First-principles data

NbNi₂Zn [P4/mmm] by GGA-PBEsol -> (ρλ)_avg over directions 9.049 10⁻¹⁶ Ω m², product of resistivity and electron mean free path in the ab plane 7.881 10⁻¹⁶ Ω m², ρ × λ parallel to the c axis 12.86 10⁻¹⁶ Ω m², Poisson's ratio (Voigt–Reuss–Hill average) 0.323, polycrystalline P-wave velocity 5.662 km/s, aggregate shear-wave velocity VS 2.897 km/s
TaHfC₂ [R3m] by GGA-PBEsol -> (ρλ)_avg over directions 12.57 10⁻¹⁶ Ω m², product of resistivity and electron mean free path in the ab plane 9.874 10⁻¹⁶ Ω m², ρ × λ parallel to the c axis 27.65 10⁻¹⁶ Ω m², Poisson's ratio (Voigt–Reuss–Hill average) 0.257, polycrystalline P-wave velocity 6.039 km/s, aggregate shear-wave velocity VS 3.456 km/s
WAgPtNi [I4̄m2], lattice parameters set to WRhPtNi values by GGA-PBEsol -> (ρλ)_avg over directions 11.30 10⁻¹⁶ Ω m², product of resistivity and electron mean free path in the ab plane 9.021 10⁻¹⁶ Ω m², ρ × λ parallel to the c axis 22.84 10⁻¹⁶ Ω m²
TiCuAl [Imma] by GGA-PBEsol -> (ρλ)_avg over directions 12.55 10⁻¹⁶ Ω m², Poisson's ratio (Voigt–Reuss–Hill average) 0.242, polycrystalline P-wave velocity 6.767 km/s, aggregate shear-wave velocity VS 3.949 km/s, ΘD (elastic) 538.5 K
ruthenium sesquisilicide (Ru₂Si₃) [I4/mmm] by r2SCAN meta-GGA -> (ρλ)_avg over directions 13.07 10⁻¹⁶ Ω m², product of resistivity and electron mean free path in the ab plane 12.13 10⁻¹⁶ Ω m², ρ × λ parallel to the c axis 15.46 10⁻¹⁶ Ω m²
TiTaWRu [P4mm] by GGA-PBEsol -> (ρλ)_avg over directions 9.612 10⁻¹⁶ Ω m², product of resistivity and electron mean free path in the ab plane 8.641 10⁻¹⁶ Ω m², ρ × λ parallel to the c axis 12.40 10⁻¹⁶ Ω m², Poisson's ratio (Voigt–Reuss–Hill average) 0.321, polycrystalline P-wave velocity 5.209 km/s, aggregate shear-wave velocity VS 2.676 km/s
ZrIr₂Ni [P4/mmm] by GGA-PBEsol -> (ρλ)_avg over directions 8.763 10⁻¹⁶ Ω m², product of resistivity and electron mean free path in the ab plane 7.836 10⁻¹⁶ Ω m², ρ × λ parallel to the c axis 11.48 10⁻¹⁶ Ω m², Poisson's ratio (Voigt–Reuss–Hill average) 0.281, polycrystalline P-wave velocity 5.332 km/s, aggregate shear-wave velocity VS 2.944 km/s
Ta2GaC [R3m] by GGA-PBEsol -> (ρλ)_avg over directions 12.59 10⁻¹⁶ Ω m², product of resistivity and electron mean free path in the ab plane 9.339 10⁻¹⁶ Ω m², ρ × λ parallel to the c axis 41.35 10⁻¹⁶ Ω m², Poisson's ratio (Voigt–Reuss–Hill average) 0.249, polycrystalline P-wave velocity 5.395 km/s, aggregate shear-wave velocity VS 3.119 km/s
PtAu₂Zn [P4/mmm] by GGA-PBEsol -> (ρλ)_avg over directions 20.44 10⁻¹⁶ Ω m², product of resistivity and electron mean free path in the ab plane 16.79 10⁻¹⁶ Ω m², ρ × λ parallel to the c axis 36.13 10⁻¹⁶ Ω m², Poisson's ratio (Voigt–Reuss–Hill average) 0.357, polycrystalline P-wave velocity 3.929 km/s, aggregate shear-wave velocity VS 1.851 km/s
RbSrMg₄ [F4̄3m] by GGA-PBEsol -> (ρλ)_avg over directions 16.88 10⁻¹⁶ Ω m², Poisson's ratio (Voigt–Reuss–Hill average) 0.267, polycrystalline P-wave velocity 3.997 km/s, aggregate shear-wave velocity VS 2.253 km/s, ΘD (elastic) 233.6 K
Ti2InS [R3m] by GGA-PBEsol -> (ρλ)_avg over directions 15.82 10⁻¹⁶ Ω m², product of resistivity and electron mean free path in the ab plane 12.62 10⁻¹⁶ Ω m², ρ × λ parallel to the c axis 32.08 10⁻¹⁶ Ω m², Poisson's ratio (Voigt–Reuss–Hill average) 0.258, polycrystalline P-wave velocity 5.782 km/s, aggregate shear-wave velocity VS 3.303 km/s
CuAuTe2 [P3m1] by GGA-PBEsol -> (ρλ)_avg over directions 13.13 10⁻¹⁶ Ω m², product of resistivity and electron mean free path in the ab plane 11.89 10⁻¹⁶ Ω m², ρ × λ parallel to the c axis 16.60 10⁻¹⁶ Ω m², Poisson's ratio (Voigt–Reuss–Hill average) 0.435, polycrystalline P-wave velocity 3.038 km/s, aggregate shear-wave velocity VS 1.028 km/s